First-principles data

With dielectric-dependent range-separated hybrid r2SCAN, we obtain for Ni_W in free-standing monolayer 2H-WSe2 (remark: such values missed their lab check) a transition level above valence band (-1/-2) of 2.41 eV, a transition level below conduction band (-1/-2) of 0.17 eV and a transition level relative to the vacuum level (-1/-2) of -3.36 eV.
As measured, C (diamond, Fd-3m) has a defect level above the valence band of 3 eV (for Ni, substitutional Ni, 0/- transition (acceptor), photo-EPR). With HSE06, we obtain for Ni on a lattice site (NiC) in carbon (Fd-3m, #227) (N↑ − N↓ equivalent to 2 μB at q = 0 and 3 μB at q = -1) (remark: the spin is unsure) a transition level above valence band (0/-1) of 2.56 eV and a transition level below conduction band (0/-1) of 2.74 eV.
With HSE06, we obtain for Ir substituting for Hf (IrHf) in m-hafnium dioxide (total magnetic moment 1 μB for q = -4 and 0 μB for q = -5, metastable configuration at q = -5) (remark: one charge is never the lowest (negative U); an unsure charge correction) a transition level above valence band (-4/-5) of 5.26 eV and a transition level below conduction band (-4/-5) of 0.46 eV.
With r2SCAN with HSE06 band edges, we obtain for C on W's site in WO3 (P21/c) (remark: the host's gap is unsure; the carriers probably lie mostly on the host's atoms) a transition level above valence band (+2/-2) of 1.69 eV and a transition level below conduction band (+2/-2) of 1.42 eV.